First-principles data

[r²SCAN] N_O-H complex near the a-SiO2/a-InGaZnO4 interface, 1.3 Å into the amorphous InGaZnO4 from interface 1 (remark: one site in one model; a metastable level in HSE06; the glass itself may hold the carrier; the passivant doesn't stay bonded at the defect; includes a wider rearrangement of the stack; an unsure charge correction; its depth differs with its charge; the same calculation in HSE06 missed its lab check): +3/+2 CTL referenced to the VBM of amorphous InGaZnO4 = 0.14 eV
[HISS] Sn on Ga's site with added H near the interface of amorphous Al2O3 on amorphous InGaZnO4, 2.5 Å into the amorphous InGaZnO4 from interface 2 (remark: one site in one model; the glass itself may hold the carrier; includes a wider rearrangement of the stack; the same calculation in HSE06 missed its lab check): +2/0 CTL referenced to the VBM of amorphous InGaZnO4 = 3.45 eV
[HISS] Al on Ga's site near the interface of amorphous HfO2 on amorphous InGaZnO4, 2.9 Å into the amorphous InGaZnO4 from interface 1 (remark: one site in one model; involves a charge at which the stack's own anions bond to each other; the same calculation in HSE06 missed its lab check): +2/0 CTL referenced to the VBM of amorphous InGaZnO4 = 1.55 eV